CaBi3 (Pm-3m)
functional: DFT (LDA)
remark: doubtful
density of states within about 0.2 eV of the Fermi energy: 0.448 states/eV per atom
avg. Fermi velocity v<sub>F</sub>: 9.785 10⁵ m/s

Ru2GeSi (P21/m)
functional: DFT-PBE
density of states within about 0.2 eV of the Fermi energy: 0.736 states/eV per atom

orthorhombic ordered Ta<sub>0.2</sub>Nb<sub>0.8</sub>N (Amm2, orthorhombic), +2.4% biaxial strain parallel to (010)
functional: DFT-PBEsol
density of states within about 0.2 eV of the Fermi energy: 0.081 states/eV per atom
total energy per atom referenced to zero strain: 27.11 meV per atom
average of the two in-plane principal stresses (tension taken as positive): 16.97 GPa

cubic yttrium hexaboride (YB<sub>6</sub>) (Pm-3m, cubic)
functional: AM05
density of states within about 0.2 eV of the Fermi energy: 0.121 states/eV per atom
Hill Young's modulus E<sub>H</sub>: 208.1 GPa
C<sub>11</sub>: 470.1 GPa
C<sub>12</sub>: 30.53 GPa
experiment: Young's modulus 383 GPa

cubic FeCo (Pm-3m, cubic), +3% [111] uniaxial strain, lateral dimensions fixed
functional: RPBE
density of states within about 0.2 eV of the Fermi energy: 0.628 states/eV per atom
electron spin polarization in an energy window around E<sub>F</sub>: -53.49 %
highest spin moment of any atom: 2.917 Bohr magnetons
experiment: unstrained FeCo (Pm-3m): ordered moment 2.8 μB (for Fe, ordered alloy, approximate, neutron diffraction and magnetization)

TiNbC2 (R-3m)
functional: LAK
density of states within about 0.2 eV of the Fermi energy: 0.277 states/eV per atom

Ni2GeSi (Pmm2), +2% biaxial strain in the (001) plane
functional: WC
density of states within about 0.2 eV of the Fermi energy: 0.312 states/eV per atom
avg. Fermi velocity v<sub>F</sub>: 5.714 10⁵ m/s

Fe3ZnC (Pm-3m), +1.6% biaxial strain in the (001) plane, other dimensions held
functional: DFT (r2SCAN)
density of states within about 0.2 eV of the Fermi energy: 0.801 states/eV per atom
electron spin polarization in an energy window around E<sub>F</sub>: -61.40 %
highest spin moment of any atom: 2.518 Bohr magnetons

trigonal Ga<sub>2</sub>BSb<sub>3</sub> (P3m1, trigonal)
functional: PBE+D3(BJ)
density of states within about 0.2 eV of the Fermi energy: 0.039 states/eV per atom

ReSSe, two-dimensional structure
functional: DFT (LDA)
density of states within about 0.2 eV of the Fermi energy: 0.497 states/eV per atom
in-plane ⟨Y<sub>2D</sub>⟩: 143.5 N/m

fluorite-type nickel disilicide, +1.2% biaxial strain parallel to (001)
functional: DFT-PBE
density of states within about 0.2 eV of the Fermi energy: 0.306 states/eV per atom
avg. Fermi velocity v<sub>F</sub>: 6.810 10⁵ m/s
total energy per atom referenced to zero strain: 1.467 meV per atom
average of the two in-plane principal stresses (tension taken as positive): 1.579 GPa

PtSi (P63mc)
functional: DFT-PBE
density of states within about 0.2 eV of the Fermi energy: 0.331 states/eV per atom
avg. Fermi velocity v<sub>F</sub>: 9.193 10⁵ m/s
Hill-averaged shear modulus G<sub>H</sub>: 9.61 GPa
Hill Young's modulus E<sub>H</sub>: 27.96 GPa
ΔE (vs. Pnma phase): 268.6 meV per atom

rhombohedral Zr<sub>2</sub>Hf<sub>2</sub>C<sub>3</sub>N (R-3m, rhombohedral), -0.5% biaxial strain parallel to (0001)
functional: vdW-DF-C09
density of states within about 0.2 eV of the Fermi energy: 0.151 states/eV per atom

trigonal Ni<sub>2</sub>Ga<sub>3</sub> (P-3m1, trigonal), at the lattice parameters of Al<sub>3</sub>Ni<sub>2</sub>
functional: DFT-PBE
density of states within about 0.2 eV of the Fermi energy: 0.284 states/eV per atom
ħω_p (directional average): 5.380 eV
in-plane Drude plasma frequency: 5.786 eV
c-axis Drude plasma frequency: 4.455 eV
direction-averaged ρλ: 13.15 10⁻¹⁶ Ω m²
resistivity–mean free path product in the basal plane: 11.54 10⁻¹⁶ Ω m²

monoclinic ordered PdGe<sub>0.5</sub>Si<sub>0.5</sub> (P2<sub>1</sub>, monoclinic)
functional: DFT-PBEsol
density of states within about 0.2 eV of the Fermi energy: 0.294 states/eV per atom

orthorhombic AgTa (Cmmm, orthorhombic)
functional: TPSS
density of states within about 0.2 eV of the Fermi energy: 0.663 states/eV per atom
avg. Fermi velocity v<sub>F</sub>: 5.669 10⁵ m/s